DFT results

Al3YC3 (space group R3m)
functional: r²SCANh
theoretical electronic band gap: 0.86 eV

Al2MgSi10O24 (space group P1)
functional: DD-RSH-CAM
theoretical electronic band gap: 9.74 eV

Na2SiTeSe2 (space group Cmc21)
functional: r²SCAN
theoretical electronic band gap: 2.35 eV

Ca9ZnAs6O26 (space group P1)
functional: HSE
theoretical electronic band gap: 4.22 eV

VZnBiCaO6 (space group P2_1/m)
functional: HSE
theoretical electronic band gap: 4.39 eV

Sr4NaSiS4 (space group Ccce)
functional: HSE
theoretical electronic band gap: 1.52 eV

Ta2Ca3O8 (space group I4_1/a)
functional: r²SCAN
theoretical electronic band gap: 4.75 eV

Sc4Ni2Sr3Ba2Si2O10 (space group I4/mmm)
functional: r²SCAN
theoretical electronic band gap: 0.00 eV

ScWOs (space group Imma)
functional: r²SCAN
theoretical electronic band gap: 0.00 eV

NbRbO3 (space group P4_2/m)
functional: HSE
theoretical electronic band gap: 4.19 eV

TcNb7Cu2O20F (space group Cm)
functional: r²SCANh
theoretical electronic band gap: 1.57 eV

V2O5 (space group P321)
functional: HSE
theoretical electronic band gap: 3.40 eV
experiment: V2O5 (orthorhombic, Pmmn): optical gap 2.2 eV (single crystal, optical absorption edge)